With rev-vdW-DF2, we obtain for solid Zn2(C10H12NO)2(Et)2 (C10H12NO has SMILES CC(C)N=c1cccccc1[O-]) (P-1 molecular crystal with 1 formula unit in the primitive unit cell) a mean Zn-N bond length of 1.994 angstrom, a mean Zn-O bond length of 2.148 angstrom, a mean Zn-C bond length of 1.971 angstrom, a shortest H···H contact between neighboring molecules of 2.05 angstrom, a closest approach of carbon and hydrogen atoms in different molecules of 2.78 angstrom and a shortest C···C contact between neighboring molecules of 3.44 angstrom.